Relaxed structures from a DFT study of Si2H6 adsorbed on Ru/Si-terminated CsCl-type RuSi(110) precovered with 12.3 F per nm²

They can include metastable forms and reference structures, such as a clean host or a free molecule. Learned potentials proposed many of the starting structures, and made any amorphous part.

A slab (F12H6Ru32Si34), relaxed in rev-vdW-DF2 with the first 32 atoms held:
84
Lattice="10.1525 0 0 -3.3842 9.5719 0 0 0 25" pbc="T T F"
Ru 0.846 1.196 6
Si 3.384 1.196 6
Ru 5.922 1.196 6
Si 8.46 1.196 6
Si 0 3.59 6
Ru 2.538 3.59 6
Si 5.076 3.59 6
Ru 7.614 3.59 6
Ru -0.846 5.982 6
Si 1.692 5.982 6
Ru 4.23 5.982 6
Si 6.768 5.982 6
Si -1.692 8.375 6
Ru 0.846 8.375 6
Si 3.384 8.375 6
Ru 5.922 8.375 6
Si 0 0 8.072
Ru 2.538 0 8.072
Si 5.076 0 8.072
Ru 7.614 0 8.072
Ru -0.846 2.393 8.072
Si 1.692 2.393 8.072
Ru 4.23 2.393 8.072
Si 6.768 2.393 8.072
Si -1.692 4.786 8.072
Ru 0.846 4.786 8.072
Si 3.384 4.786 8.072
Ru 5.922 4.786 8.072
Ru -2.538 7.179 8.072
Si 0 7.179 8.072
Ru 2.538 7.179 8.072
Si 5.076 7.179 8.072
Ru 0.882 1.215 10.031
Ru 7.569 3.555 10.012
Ru -0.873 6.011 10.033
Ru 4.275 5.997 10.026
Ru 5.959 8.386 9.991
Ru 5.848 1.153 10.061
Si -0.089 3.613 10.143
Ru 2.589 3.551 10.125
Si 1.799 5.939 10.12
Si -1.701 8.442 10.137
Si 3.424 8.379 10.138
Si 3.405 1.205 10.206
Si 8.504 1.223 10.161
Si 6.825 6.013 10.178
Ru 0.763 8.37 10.21
Si 5.076 3.674 10.309
Ru 7.661 0.007 11.989
Ru 0.723 4.782 11.988
Ru 2.581 7.099 11.966
Ru -0.798 2.425 12.07
Ru 6.141 4.864 12.099
Si -0.106 7.009 12.216
Ru -2.614 7.496 12.175
Ru 2.497 0.174 12.344
Si 1.827 2.481 12.268
Si 1.763 9.56 12.26
Ru 4.407 2.373 12.355
Si 5.097 7.24 12.406
Si -0.038 0.204 12.634
Si 6.913 2.456 12.598
F 3.152 5.449 13.607
F 0.932 7.314 13.577
F 1.762 3.356 13.746
H 7.459 6.996 13.807
F 2.495 9.338 13.768
Si 4.163 4.182 13.931
H 4.722 1.995 13.955
Si -0.495 4.497 14.039
F 4.805 7.391 14.018
F 9.546 0.336 14.175
F 7.012 2.337 14.228
F 5.58 4.933 14.327
F 8.15 4.972 14.329
Si -1.64 8.266 14.326
Si 3.296 0.958 14.425
F -0.635 2.904 14.406
H -0.673 7.417 15.054
H 4.24 0.232 15.315
H 2.411 1.768 15.289
F 0.33 5.086 15.274
F 3.73 3.826 15.429
H -2.465 8.893 15.388

A slab (F12H6Ru32Si34), relaxed in rev-vdW-DF2 with the first 32 atoms held:
84
Lattice="10.1525 0 0 -3.3842 9.5719 0 0 0 25" pbc="T T F"
Ru 0.846 1.196 6
Si 3.384 1.196 6
Ru 5.922 1.196 6
Si 8.46 1.196 6
Si 0 3.59 6
Ru 2.538 3.59 6
Si 5.076 3.59 6
Ru 7.614 3.59 6
Ru -0.846 5.982 6
Si 1.692 5.982 6
Ru 4.23 5.982 6
Si 6.768 5.982 6
Si -1.692 8.375 6
Ru 0.846 8.375 6
Si 3.384 8.375 6
Ru 5.922 8.375 6
Si 0 0 8.072
Ru 2.538 0 8.072
Si 5.076 0 8.072
Ru 7.614 0 8.072
Ru -0.846 2.393 8.072
Si 1.692 2.393 8.072
Ru 4.23 2.393 8.072
Si 6.768 2.393 8.072
Si -1.692 4.786 8.072
Ru 0.846 4.786 8.072
Si 3.384 4.786 8.072
Ru 5.922 4.786 8.072
Ru -2.538 7.179 8.072
Si 0 7.179 8.072
Ru 2.538 7.179 8.072
Si 5.076 7.179 8.072
Ru 2.557 3.578 9.945
Ru 0.814 1.158 10.022
Ru 7.561 3.606 10.036
Ru 4.284 6.012 10.007
Si 3.275 1.235 10.136
Si 1.745 5.941 10.104
Ru -0.794 6.016 10.101
Si 3.368 8.331 10.133
Ru 0.862 8.457 10.087
Si 8.461 1.235 10.15
Ru 5.906 1.26 10.159
Si -0.015 3.626 10.181
Si 5.004 3.619 10.209
Ru 6.037 8.313 10.238
Si 6.855 5.955 10.264
Si -1.651 8.343 10.29
Si 4.717 0.167 12.035
Ru -0.873 2.484 12.016
Ru 1.193 4.561 11.977
Ru 2.501 7.048 11.964
Ru 4.209 9.535 11.953
Si 5.019 7.055 12.14
Ru 4.004 2.421 12.166
Ru 5.801 4.805 12.23
Si 10.037 0.215 12.261
Si 6.561 2.528 12.34
Ru 2.287 0.148 12.351
Ru -2.409 7.075 12.413
Si 1.522 2.354 12.842
Si -0.26 6.279 12.807
F 0.843 7.451 13.344
F 2.418 9.332 13.271
F 4.709 7.867 13.594
F 8.587 3.768 13.732
Si 7.502 5.04 13.745
F 9.409 0.4 13.811
F 6.823 1.957 13.866
H 4.37 2.19 13.861
F 2.973 5.672 13.875
H 7.009 7.435 13.858
F 0.179 5.355 14.117
Si 4.483 5.025 14.223
Si 3.436 0.936 14.4
F 1.036 2.643 14.378
Si -1.712 8.42 14.354
H 4.524 0.157 15.039
F 4.083 3.824 15.215
H -0.717 7.701 15.205
F 7.546 5.286 15.323
F 4.996 6.078 15.322
H -2.648 9.03 15.334
H 2.669 1.576 15.49

A slab (F12H6Ru32Si34), relaxed in rev-vdW-DF2 with the first 32 atoms held:
84
Lattice="10.1525 0 0 -3.3842 9.5719 0 0 0 25" pbc="T T F"
Ru 0.846 1.196 6
Si 3.384 1.196 6
Ru 5.922 1.196 6
Si 8.46 1.196 6
Si 0 3.59 6
Ru 2.538 3.59 6
Si 5.076 3.59 6
Ru 7.614 3.59 6
Ru -0.846 5.982 6
Si 1.692 5.982 6
Ru 4.23 5.982 6
Si 6.768 5.982 6
Si -1.692 8.375 6
Ru 0.846 8.375 6
Si 3.384 8.375 6
Ru 5.922 8.375 6
Si 0 0 8.072
Ru 2.538 0 8.072
Si 5.076 0 8.072
Ru 7.614 0 8.072
Ru -0.846 2.393 8.072
Si 1.692 2.393 8.072
Ru 4.23 2.393 8.072
Si 6.768 2.393 8.072
Si -1.692 4.786 8.072
Ru 0.846 4.786 8.072
Si 3.384 4.786 8.072
Ru 5.922 4.786 8.072
Ru -2.538 7.179 8.072
Si 0 7.179 8.072
Ru 2.538 7.179 8.072
Si 5.076 7.179 8.072
Ru 7.575 3.556 10.022
Ru -0.854 5.995 9.967
Ru 4.255 5.998 10.004
Ru 0.873 8.409 10.021
Ru 0.833 1.106 10.091
Si 8.497 1.246 10.141
Si -0.045 3.62 10.103
Ru 2.486 3.568 10.088
Si 3.37 8.363 10.115
Ru 5.803 1.255 10.219
Si 5.01 3.635 10.227
Si 1.734 5.971 10.16
Si 6.887 5.958 10.178
Si -1.586 8.318 10.166
Si 3.344 1.243 10.254
Ru 6.043 8.248 10.267
Ru 7.635 0.005 11.93
Ru -0.801 2.53 11.963
Ru 0.545 5.053 11.966
Ru 2.6 7.108 12.007
Ru 5.971 4.825 12.083
Si -3.026 9.399 12.084
Si 6.861 2.467 12.178
Si 1.811 9.401 12.195
Ru -0.607 9.444 12.31
Ru 4.088 2.539 12.374
Si 5.169 7.06 12.371
Ru -2.154 7.005 12.473
Si 1.935 3.292 12.771
Si 0.263 7.285 12.884
F 9.42 0.233 13.314
F 0.855 2.126 13.359
Si 4.316 4.546 13.693
F 2.612 9.465 13.69
H 4.807 2.167 13.822
F 7.023 2.259 13.811
F -1.21 3.871 13.811
F 3.247 5.823 13.788
H 7.269 7.311 13.941
F 5.059 7.58 13.936
F 1.488 4.257 14.062
Si 8.21 5.321 14.137
Si 3.419 1.164 14.32
F 0.934 7.193 14.373
Si -1.688 8.651 14.378
F 6.856 4.849 14.874
H -2.813 9.368 15.025
H 2.446 1.876 15.203
H 4.386 0.545 15.265
F 4.37 4.23 15.259
F -1.063 5.722 15.413
H -0.872 8.111 15.488

A slab (F12H6Ru32Si34), relaxed in rev-vdW-DF2 with the first 32 atoms held:
84
Lattice="10.1525 0 0 -3.3842 9.5719 0 0 0 25" pbc="T T F"
Ru 0.846 1.196 6
Si 3.384 1.196 6
Ru 5.922 1.196 6
Si 8.46 1.196 6
Si 0 3.59 6
Ru 2.538 3.59 6
Si 5.076 3.59 6
Ru 7.614 3.59 6
Ru -0.846 5.982 6
Si 1.692 5.982 6
Ru 4.23 5.982 6
Si 6.768 5.982 6
Si -1.692 8.375 6
Ru 0.846 8.375 6
Si 3.384 8.375 6
Ru 5.922 8.375 6
Si 0 0 8.072
Ru 2.538 0 8.072
Si 5.076 0 8.072
Ru 7.614 0 8.072
Ru -0.846 2.393 8.072
Si 1.692 2.393 8.072
Ru 4.23 2.393 8.072
Si 6.768 2.393 8.072
Si -1.692 4.786 8.072
Ru 0.846 4.786 8.072
Si 3.384 4.786 8.072
Ru 5.922 4.786 8.072
Ru -2.538 7.179 8.072
Si 0 7.179 8.072
Ru 2.538 7.179 8.072
Si 5.076 7.179 8.072
Ru 0.863 1.218 9.993
Ru 2.537 3.592 9.98
Ru 4.224 5.966 10.003
Ru 5.946 8.404 10.006
Ru 5.903 1.195 10.079
Ru 7.625 3.618 10.06
Ru -0.842 5.941 10.084
Si 3.456 8.348 10.07
Si -1.639 8.364 10.136
Ru 0.871 8.376 10.056
Si 3.368 1.228 10.176
Si 8.414 1.221 10.217
Si 0.039 3.58 10.189
Si 5.086 3.552 10.212
Si 6.734 6.056 10.198
Si 1.681 6.011 10.285
Ru 2.407 0.017 12.046
Ru 4.193 9.448 12.006
Ru -0.742 2.287 12.064
Ru 4.057 2.53 12.109
Ru 1.031 4.659 12.117
Ru -2.568 7.279 12.086
Ru 2.604 7.251 12.119
Si 1.661 2.313 12.189
Ru 5.852 4.817 12.155
Si 8.384 4.784 12.231
Si 4.939 0.118 12.26
Si 6.633 9.464 12.673
Si 3.489 4.98 12.754
Si 5.827 6.683 13.57
F 4.418 7.659 13.672
F 7.246 2.167 13.798
F -0.382 7.698 13.839
F 5.143 0.126 13.901
F -1.551 4.592 13.862
Si 1.114 6.998 13.94
Si 6.178 3.406 14.02
F 9.918 0.059 14.305
F 4.776 2.562 14.316
F 0.688 5.447 14.29
F 3.369 5.007 14.4
H 1.239 2.796 14.621
F 6.171 6.694 15.127
F 1.674 7.464 15.355
F 6.515 3.899 15.495
H 2.418 0.965 15.628
Si 1.571 2.157 15.955
H 0.277 1.703 16.54
H 4.072 3.902 16.945
H 1.918 4.999 17.307
Si 2.655 3.704 17.351
H 2.61 3.161 18.742

A slab (F12H6Ru32Si34), relaxed in rev-vdW-DF2 with the first 32 atoms held:
84
Lattice="10.1525 0 0 -3.3842 9.5719 0 0 0 27.5" pbc="T T F"
Ru 0.846 1.196 6
Si 3.384 1.196 6
Ru 5.922 1.196 6
Si 8.46 1.196 6
Si 0 3.59 6
Ru 2.538 3.59 6
Si 5.076 3.59 6
Ru 7.614 3.59 6
Ru -0.846 5.982 6
Si 1.692 5.982 6
Ru 4.23 5.982 6
Si 6.768 5.982 6
Si -1.692 8.375 6
Ru 0.846 8.375 6
Si 3.384 8.375 6
Ru 5.922 8.375 6
Si 0 0 8.072
Ru 2.538 0 8.072
Si 5.076 0 8.072
Ru 7.614 0 8.072
Ru -0.846 2.393 8.072
Si 1.692 2.393 8.072
Ru 4.23 2.393 8.072
Si 6.768 2.393 8.072
Si -1.692 4.786 8.072
Ru 0.846 4.786 8.072
Si 3.384 4.786 8.072
Ru 5.922 4.786 8.072
Ru -2.538 7.179 8.072
Si 0 7.179 8.072
Ru 2.538 7.179 8.072
Si 5.076 7.179 8.072
Ru 0.831 1.168 10.021
Ru 5.888 1.21 9.973
Ru 2.567 3.565 10.019
Ru 7.607 3.58 10.003
Ru -0.815 5.965 10.017
Ru 0.852 8.377 9.969
Ru 4.224 6.079 10.096
Si 3.396 1.177 10.204
Si 8.427 1.23 10.201
Si -0.021 3.613 10.186
Si 5.055 3.563 10.191
Si 1.738 5.898 10.171
Si 6.874 5.935 10.194
Si -1.656 8.36 10.158
Si 3.382 8.424 10.192
Ru 5.926 8.395 10.253
Ru 1.04 4.678 12.03
Ru 1.849 7.473 12.036
Ru 7.392 0.143 12.076
Ru -0.75 2.408 12.077
Ru 4.323 2.351 12.143
Ru -2.441 7.124 12.138
Ru -0.843 9.539 12.093
Ru 5.968 4.68 12.167
Si 5.243 6.942 12.156
Si -0.002 0.082 12.258
Si 1.844 2.314 12.528
Si 6.908 2.454 12.731
Si 5.042 0.187 12.871
Si -0.264 7.218 13.287
F 4.529 7.57 13.505
Si 7.767 5.203 13.589
F -1.116 4.097 13.677
F 2.915 5.116 13.666
F 6.585 9.3 13.852
Si 4.463 4.599 13.97
F 1.589 2.327 14.145
F -0.665 8.481 14.307
F 7.078 2.332 14.355
F 4.152 3.031 14.394
F 0.272 6.172 14.424
F 5.094 0.188 14.491
F 7.611 5.517 15.144
F 4.75 5.284 15.375
H 2.643 0.75 16.65
Si 2.982 0.486 18.081
H 0.696 9.048 18.134
H 4.858 3.041 18.441
H -1.607 9.493 18.759
H 2.551 3.496 19.017
Si 3.647 2.487 19.117
H 3.958 2.261 20.559

A slab (F12Ru32Si32), relaxed in rev-vdW-DF2 with the first 32 atoms held:
76
Lattice="10.1525 0 0 -3.3842 9.5719 0 0 0 25" pbc="T T F"
Ru 0.846 1.196 6
Si 3.384 1.196 6
Ru 5.922 1.196 6
Si 8.46 1.196 6
Si 0 3.59 6
Ru 2.538 3.59 6
Si 5.076 3.59 6
Ru 7.614 3.59 6
Ru -0.846 5.982 6
Si 1.692 5.982 6
Ru 4.23 5.982 6
Si 6.768 5.982 6
Si -1.692 8.375 6
Ru 0.846 8.375 6
Si 3.384 8.375 6
Ru 5.922 8.375 6
Si 0 0 8.072
Ru 2.538 0 8.072
Si 5.076 0 8.072
Ru 7.614 0 8.072
Ru -0.846 2.393 8.072
Si 1.692 2.393 8.072
Ru 4.23 2.393 8.072
Si 6.768 2.393 8.072
Si -1.692 4.786 8.072
Ru 0.846 4.786 8.072
Si 3.384 4.786 8.072
Ru 5.922 4.786 8.072
Ru -2.538 7.179 8.072
Si 0 7.179 8.072
Ru 2.538 7.179 8.072
Si 5.076 7.179 8.072
Ru 0.864 1.218 9.995
Ru 2.537 3.59 9.982
Ru 4.222 5.965 10
Ru 5.944 8.405 10.001
Ru 5.903 1.196 10.082
Ru 7.624 3.618 10.062
Ru -0.841 5.941 10.091
Si 3.456 8.349 10.07
Si -1.639 8.364 10.135
Ru 0.872 8.374 10.056
Si 3.37 1.228 10.177
Si 8.415 1.222 10.218
Si 0.041 3.583 10.194
Si 5.087 3.554 10.216
Si 6.731 6.058 10.196
Si 1.681 6.01 10.29
Ru 2.417 0.011 12.047
Ru 4.203 9.448 12.008
Ru -0.741 2.29 12.066
Ru 4.06 2.532 12.113
Ru 1.042 4.653 12.125
Ru 2.614 7.248 12.12
Ru 7.571 7.294 12.083
Si 1.664 2.308 12.163
Ru 5.845 4.83 12.155
Si 8.371 4.801 12.22
Si 4.951 0.119 12.254
Si 6.645 9.483 12.7
Si 3.489 4.983 12.781
Si 5.823 6.695 13.576
F 4.416 7.672 13.683
F 7.273 2.199 13.787
F -1.555 4.635 13.849
F -0.367 7.715 13.826
F 5.188 0.129 13.89
Si 1.125 7.005 13.944
Si 6.186 3.42 14.022
F 9.979 0.106 14.326
F 4.799 2.556 14.306
F 0.689 5.454 14.28
F 3.375 5.001 14.42
F 6.18 6.708 15.127
F 1.68 7.47 15.357
F 6.516 3.919 15.493
